First-principles data

With PBEsol + SOC, we obtain for TiSb2 (space group I4/mcm) a phonon cutoff energy of 36 meV.
With r²SCAN, we obtain for Ti$_4$As$_3$ (space group I-43d) a phonon cutoff energy of 34 meV.
With PBEsol + SOC, we obtain for IrLaAs (space group I4$_1$md) a phonon cutoff energy of 31 meV.
Calculations on SnIn$_2$Ni$_3$ (space group P6/mmm) with PBEsol + SOC yield a phonon cutoff energy of 34 meV.
With r²SCAN, we obtain for Sc$_3$As$_2$Te (space group I4/mmm) a phonon cutoff energy of 34 meV.
Calculations on p-type transport in 2H-GaS with PBEsol on HSE06 bands yield a phonon cutoff energy of 45 meV.
With r²SCAN, we obtain for Ag$_2$SrGe$_2$ (space group I4/mmm) a phonon cutoff energy of 29 meV.
With r²SCAN, we obtain for AlCuPt$_2$ (space group P4/mmm) a phonon cutoff energy of 42 meV.